Simulation summary

## MgCd3STe3 in Pm
HSE06 results
density: 5.011 g/cm³
mean distance to the nearest neighbour: 2.674 Å
lattice constant a: 7.776 Å
lattice constant b: 4.503 Å
lattice constant c: 7.781 Å
β of the conventional cell: 109.2 °